First-principles data

| compound | space group | theory | atomic volume [Å³ per atom] |
|---|---|---|---|
| palladium gold tin antimonide (PdAuSnSb) | P3m1, No. 156 | PBEsol | 21.3 |